Computed values

formula; space group; theory; bulk modulus B_0 [GPa]
Ag₅O₂(PO₄)₂; P-1, triclinic; r2SCAN meta-GGA; 59
MgPd₇; Fm-3m, cubic; r2SCAN meta-GGA; 165